Calculated properties

r2SCAN meta-GGA run on NbPdO4 [No. 140] finished: largest atomic moment = 0.39 μB, magnetisation = 0.00 T, lead of parallel spins over the best other order = -22 meV per magnetic atom
AFQMC on cohesion (against r2SCAN) run on RuB4 [P42/nmc] finished: correction by AFQMC to the cohesive energy = -0.04 eV per atom
r2SCAN+rVV10 run on In9C20F18 [No. 1] finished: net magnetic moment = 0.0 μB per atom
DFT (PBEsol) run on InAuTi2 [No. 139] finished: shear modulus = 46 GPa, Young's modulus = 123 GPa
r2SCAN meta-GGA run on Zn2PdNb [No. 225] finished: density = 9.19 g/cm³, energy above competing phases = 256 meV/atom, cohesive energy = 3.51 eV/atom, states at Fermi level = 0.61 per eV per atom
r2SCAN+rVV10 run on ordered In0.5Ga1.5Se3 [No. 164] finished: net magnetic moment = 0.0 μB per atom
r2SCAN meta-GGA run on Sr4ZnO5 [Pmn21] finished: density = 5.12 g/cm³, energy above competing phases = 29 meV/atom, cohesive energy = 4.97 eV/atom
PBEsol+DMFT at 600 K with a fixed double counting, paramagnetic run on V4Lu4GeSi3 [No. 38], double counting: fixed, bands: pbesol, kelvin: 600 finished: paramagnet's gap by DMFT = 0.0 eV, mass enhancement by DMFT = 1.16, electronic heat capacity coefficient γ by DMFT, per formula unit = 43.8 mJ/(mol K²), paramagnet's largest lasting local moment along one axis by DMFT = 0.37 μB, largest instantaneous local moment along one axis by DMFT = 1.93 μB
PBEsol+DMFT at 600 K with J = 0.55 eV and a fixed double counting, paramagnetic run on ZnRu4Cr3 [No. 229], j: 0.55, double counting: fixed, bands: pbesol, kelvin: 600 finished: paramagnet's gap by DMFT = 0.0 eV, mass enhancement by DMFT = 1.61, electronic heat capacity coefficient γ by DMFT, per formula unit = 47.9 mJ/(mol K²), paramagnet's largest lasting local moment along one axis by DMFT = 0.87 μB, largest instantaneous local moment along one axis by DMFT = 2.11 μB
r2SCAN+rVV10 run on BiTa7P [No. 129] finished: volume = 19 Å³ per atom
r2SCAN meta-GGA run on Ta12O11 [No. 123] finished: bulk modulus = 265 GPa
r2SCAN meta-GGA run on ordered Rb0.75K0.25BF4 [No. 6] finished: bulk modulus = 21 GPa
r2SCAN meta-GGA run on Zn3Ba3N4 [No. 2] finished: density = 5.30 g/cm³, energy above competing phases = 139 meV/atom, cohesive energy = 3.37 eV/atom
HSE06 hybrid DFT run on HgB3H2 [No. 69] finished: calculated band gap = 0.0 eV
r2SCAN+rVV10 run on Al2Co2S5 [No. 7] finished: net magnetic moment = 0.0 μB per atom
r2SCAN meta-GGA run on Ti3YN5 [No. 52] finished: density = 5.21 g/cm³, energy above competing phases = 18 meV/atom, cohesive energy = 6.45 eV/atom, states at Fermi level = 0.01 per eV per atom